Calculated properties

Y2O3, slab model of the (001) surface, about 13 Å thick, with lutetium in place of the outermost yttrium by HSE06 -> electron affinity (EA) 1.43 eV
ZnCd2SSe2 (No. 156), neutral interstitial H (H_{i}), 36 atoms per supercell, pure elements as reference by PBEsol -> energy of formation 1.89 eV
Hg3Zn2Te5 (C2), (100) surface, 20.0 Å film by r²SCAN -> E_vac − E_VBM 5.47 eV
Sc2SiGeO7 (Imma) by PBEsol -> cell volume per atom 9.6 Å^3/atom